Compound	Space group	System	Functional	Vacancy-induced Δμ_tot [Bohr magnetons]
Nb3BiNa11KO16	Cm, No. 8	V_O× center	r2SCAN	0.00
BeHf4Zr2Cl12	P-1	neutral Cl vacancy	r²SCAN+rVV10	1
TaFe2Si	Fm-3m, No. 225	V_Fe× center	r2SCAN	2.11
Zr2ScNaN4	R-3m, No. 166	V_N× center	PBEsol	0.00
Mn6Sr5KO18	P63/mcm, No. 193	V_O× center	r2SCAN	0.00
ScHf6N8	Fm-3m	neutral N vacancy	r2SCAN	0.00
Os3CoY2Si4	P42/mcm, No. 132	V_Y× center	r2SCAN	0.00
Cd3K2Te4	Pnma, No. 62	V_Cd× center	r²SCAN+rVV10	0.00
ZrTaC	F-43m	neutral C vacancy	r2SCAN	0.00
W2Cu3K3S7	P21, No. 4	V_Cu× center	r2SCAN	0.82
Al8C3N4	R-3m, No. 166	V_N× center	r2SCAN	0.00
Ti3GeN2	P63/mmc, No. 194	V_N× center	r2SCAN	0.00
AlIr2Ca2	Immm, No. 71	V_Ca× center	r2SCAN	0.00
Hf3CeO8	P1, No. 1	V_Ce× center	r2SCAN	0.00
Zr9Li17N17	R3m, No. 160	V_N× center	r2SCAN	0.00
HgCu2SiTe3Se	Cm, No. 8	V_Cu× center	r²SCAN+rVV10	0.00